YInSc2B2N6 (Cm, No. 8) by DFT (r2SCAN) => min. optical phonon freq. at Γ (imag. as negative) -298.1 1/cm
RuPd5 (P-62m) by PBEsol+DMFT => largest long-lived d-shell local moment in the paramagnetic state 1.331 Bohr magnetons, maximum instantaneous local moment of a d shell 1.981 Bohr magnetons, quasiparticle mass renormalization 1.810
Cd4Hg2S3TeSe2 (Cm, No. 8), (001)-plane biaxial strain: -3.6% by Stillinger-Weber (force field) (remark: without LO-TO splitting) => highest Γ-point phonon frequency 363 1/cm
TeP2O6F2 (P-3, No. 147), (0001)-plane biaxial strain: +0.5% by HSE06+D3 => calculated minimum direct band gap 5.093 eV, strain energy per atom -0.015 meV atom⁻¹, direction-averaged in-plane stress σip (positive for tension) 0.260 GPa
Hf3TaO (Pm-3m, No. 221) by DFT-LDA => density of states within about 0.2 eV of the Fermi energy 0.571 states/eV per atom
TaS (P63/mmc, No. 194) by mBEEF => density of states within about 0.2 eV of the Fermi energy 0.567 states/eV per atom, ⟨vF⟩ 6.492 10⁵ m/s
ScIn2N3 (Immm) by mTASK => effective mass of electrons 0.15 m_e
CsLiCdO2 (C2/m, No. 12) by MACE-MPA-0 (machine-learned potential) => atomic volume 18.3 Å3/atom
Ta2PdSi2 (Immm, No. 71) by DFT (r2SCAN) => min. optical phonon freq. at Γ (imag. as negative) 76.95 1/cm
La2NiZn (Amm2, No. 38), under 1.5 GPa by hybrid DFT (HSE06) => density of states within about 0.2 eV of the Fermi energy 0.720 states/eV per atom, ⟨vF⟩ 2.586 10⁵ m/s
ordered AlP0.2As0.4Sb0.4 (Imm2, No. 44) by DFT (PBEsol) => atomic volume 24.7 Å3/atom
CaZnSSe (P-4m2, No. 115) by N12 => effective mass of electrons 0.24 m_e
Al6WO12 (R-3, No. 148), under 2 GPa by DFT (r2SCAN) => static k value 19.9
Ba2CaRuO6 (I4/m, No. 87) by DFT (r2SCAN) (remark: not the ground state; doubtful) => incompressibility 122 GPa
Cu2CdSiSSe3 (Cm, No. 8), [100] axis strained uniaxially by -0.8% by DFT (r2SCAN) => atomic volume 21.5 Å3/atom
CsZnSb (F-43m, No. 216) by PET-OMat-S (machine-learned potential) => atomic volume 36.6 Å3/atom
NaZr2BiTe2 (R-3m) by MACE-MPA-0 (machine-learned potential) => min. optical phonon freq. at Γ (imag. as negative) 66.89 1/cm
K4Pb2BiSb3 (Cm) by DFT (PBEsol) => E_f -0.19 eV per atom
Mg2GeSiN4 (I-4) by AK13 => calculated VBM–CBM gap 4.68 eV
K2ZnCdSTe2 (Cm, No. 8) by DFT (PBEsol) => atomic volume 30.7 Å3/atom
Ta2Fe2Ir3Rh (Fmmm, No. 69) by HLE17 => net spin moment 0.66 μ_B/atom
ZrPdPt7 (Fmm2) by PET-OMat-S (machine-learned potential) => atomic volume 16.0 Å3/atom
RbGaC2O6 (R-3, No. 148) by SevenNet-0 (machine-learned potential) => stiffness matrix element C44 12.88 GPa, Poisson's ratio from the Hill-averaged bulk and shear moduli 0.275, longitudinal sound velocity vl (polycrystalline) 4.729 km/s, polycrystalline shear wave velocity 2.635 km/s, Debye temperature from elastic wave velocities 367.6 K
BeSe (P4/nmm, No. 129) by HSE06+D3 => min. optical phonon freq. at Γ (imag. as negative) 136.8 1/cm
B3N2P (Imm2, No. 44), (100)-plane biaxial strain: +3.6% by DFT (PBEsol) => strain energy per atom 42.31 meV atom⁻¹, direction-averaged in-plane stress σip (positive for tension) 23.18 GPa
Fe2Co (P-3m1), +1.5% biaxial strain in the (0001) plane by DFT (r2SCAN) => lattice parameter a 4.069 Å, c-axis length 4.890 Å, ρ 8.082 g cm⁻³, mean NN distance 2.445 Å, distance from iron to the closest atom in its first coordination shell 2.444 Å, longest Fe–X distance (X = first-shell neighbor) 2.489 Å
B2 NiMn (Pm-3m) by PBEsol+DMFT => largest long-lived d-shell local moment in the paramagnetic state 3.642 Bohr magnetons, maximum instantaneous local moment of a d shell 3.773 Bohr magnetons
YPt5As (P4/mmm, No. 123) by MACE-MPA-0 (machine-learned potential) => min. optical phonon freq. at Γ (imag. as negative) 72.27 1/cm
GaAlNP (P3m1, No. 156), ε = -2.25% along [11-20], all other strain components zero by SOGGA11 => min. optical phonon freq. at Γ (imag. as negative) 56.83 1/cm
Zr2Sn (Cmmm, No. 65) by DFT (PBEsol) => incompressibility 111 GPa
Cs2Li4AsSb (Pmm2) by r2SCAN+D4 (remark: doubtful) => static k value 11.0
Ta4TiVN6 (P-6) by DFT (PBEsol) (remark: without LO-TO splitting) => highest Γ-point phonon frequency 751 1/cm